Calculated properties

crystal, case, functional, remark, result
AlH(CH3)2* ⟶ Al(CH3)2* + H* at the Al-terminated (110) facet of γ-phase TiAl, -, rev-vdW-DF2, further bonds break past the saddle, "transition-state Al–H bond length for the bond being broken 2.14 Å; ν_imag of the transition state (magnitude, slab frozen) 443 cm-1; transition-state net Bader charge of the adsorbate -1.22 e; change in forward activation energy on including zero-point energy -0.04 eV"
the reaction AlH(N(CH3)3)* → Al(N(CH3)3)* + H* on W(110), -, rev-vdW-DF2, -, "transition-state Al–H bond length for the bond being broken 2.13 Å; ν_imag of the transition state (magnitude, slab frozen) 538 cm-1; transition-state net Bader charge of the adsorbate 0.70 e; change in forward activation energy on including zero-point energy -0.06 eV"
surface step AlH3(N(CH3)3)* → AlH2(N(CH3)3)* + H* on the Al/Ir-terminated IrAl(110) surface, -, rev-vdW-DF2, it probably has a faster way to split, "transition-state Al–H bond length for the bond being broken 2.82 Å; ν_imag of the transition state (magnitude, slab frozen) 402 cm-1; transition-state net Bader charge of the adsorbate 0.90 e; change in forward activation energy on including zero-point energy -0.06 eV"
the reaction AlH3(N(CH3)3)* → AlH2(N(CH3)3)* + H* on Al/Co-terminated CoAl(110), -, rev-vdW-DF2, it probably has a faster way to split, "transition-state Al–H bond length for the bond being broken 2.31 Å; ν_imag of the transition state (magnitude, slab frozen) 397 cm-1; transition-state net Bader charge of the adsorbate 0.44 e; change in forward activation energy on including zero-point energy -0.05 eV"
reaction AlH2(N(CH3)3)* → AlH(N(CH3)3)* + H* on Al-terminated θ-CuAl2(001), -, rev-vdW-DF2, the surface itself rearranges, "transition-state Al–H bond length for the bond being broken 4.13 Å; ν_imag of the transition state (magnitude, slab frozen) 402 cm-1; change in forward activation energy on including zero-point energy -0.05 eV"
the reaction AlH(acac)* → Al(acac)* + H* on Al/Rh-terminated RhAl(110), acac: acetylacetonate, rev-vdW-DF2, an earlier saddle may be higher, "transition-state Al–H bond length for the bond being broken 2.58 Å; ν_imag of the transition state (magnitude, slab frozen) 230 cm-1; transition-state net Bader charge of the adsorbate 0.88 e; change in forward activation energy on including zero-point energy -0.05 eV"
*AlH2I → *AlHI + *H on Al3Ta(110) (Al-terminated), -, rev-vdW-DF2, -, "transition-state Al–H bond length for the bond being broken 2.47 Å; ν_imag of the transition state (magnitude, slab frozen) 346 cm-1; transition-state net Bader charge of the adsorbate -0.99 e; change in forward activation energy on including zero-point energy -0.09 eV"
reaction AlH(Cp)* → Al(Cp)* + H* on Al-terminated Al3Ti(110), -, rev-vdW-DF2, -, "transition-state Al–H bond length for the bond being broken 3.20 Å; ν_imag of the transition state (magnitude, slab frozen) 364 cm-1; transition-state net Bader charge of the adsorbate -0.69 e; change in forward activation energy on including zero-point energy -0.03 eV"
surface reaction AlH3F_ads → AlH2F_ads + H_ads on single-crystal Ru(0001), -, rev-vdW-DF2, -, "transition-state Al–H bond length for the bond being broken 2.49 Å; ν_imag of the transition state (magnitude, slab frozen) 415 cm-1; transition-state net Bader charge of the adsorbate 0.35 e; change in forward activation energy on including zero-point energy -0.06 eV"
the reaction AlH2(N(CH3)2)* → AlH(N(CH3)2)* + H* on Al/Sc-terminated Al3Sc(111), -, rev-vdW-DF2, -, "transition-state Al–H bond length for the bond being broken 2.01 Å; ν_imag of the transition state (magnitude, slab frozen) 398 cm-1; transition-state net Bader charge of the adsorbate -0.85 e; change in forward activation energy on including zero-point energy -0.10 eV"
reaction Ni(tmeda)Cl* + AlH(CH3)2Cl* → NiH(tmeda)Cl* + Al(CH3)2Cl* on Al/Ni-terminated NiAl(110), tmeda: tetramethylethylenediamine, rev-vdW-DF2, an earlier saddle may be higher; further bonds break past the saddle, "transition-state Al–H bond length for the bond being broken 2.43 Å; forming Ni-H bond distance at the TS 2.28 Å; ν_imag of the transition state (magnitude, slab frozen) 196 cm-1; transition-state net Bader charge of the adsorbate -1.51 e; change in forward activation energy on including zero-point energy -0.07 eV"
reaction AlH(iPr-amd)* → Al(iPr-amd)* + H* on Co(0001), "iPr-amd: N,N'-diisopropylacetamidinate", rev-vdW-DF2, -, "transition-state Al–H bond length for the bond being broken 1.84 Å; ν_imag of the transition state (magnitude, slab frozen) 107 cm-1; transition-state net Bader charge of the adsorbate 0.15 e; change in forward activation energy on including zero-point energy -0.04 eV"
surface reaction AlH2Cl_ads → AlHCl_ads + H_ads on single-crystal Ir(111), -, rev-vdW-DF2, -, "transition-state Al–H bond length for the bond being broken 2.83 Å; ν_imag of the transition state (magnitude, slab frozen) 92 cm-1; transition-state net Bader charge of the adsorbate 1.09 e; change in forward activation energy on including zero-point energy -0.07 eV"
reaction AlH2(acac)* → AlH(acac)* + H* on Al-terminated RuAl(100), acac: acetylacetonate, rev-vdW-DF2, -, "transition-state Al–H bond length for the bond being broken 3.47 Å; ν_imag of the transition state (magnitude, slab frozen) 144 cm-1; transition-state net Bader charge of the adsorbate -1.92 e; change in forward activation energy on including zero-point energy -0.07 eV"
the reaction AlH2Cl* → AlHCl* + H* on Mo(110), -, rev-vdW-DF2, -, "transition-state Al–H bond length for the bond being broken 1.90 Å; ν_imag of the transition state (magnitude, slab frozen) 97 cm-1; transition-state net Bader charge of the adsorbate -0.29 e; change in forward activation energy on including zero-point energy -0.03 eV"
surface reaction AlH2_ads → AlH_ads + H_ads on single-crystal Cu(111), -, rev-vdW-DF2, -, "transition-state Al–H bond length for the bond being broken 1.93 Å; ν_imag of the transition state (magnitude, slab frozen) 265 cm-1; transition-state net Bader charge of the adsorbate 0.63 e; change in forward activation energy on including zero-point energy -0.04 eV"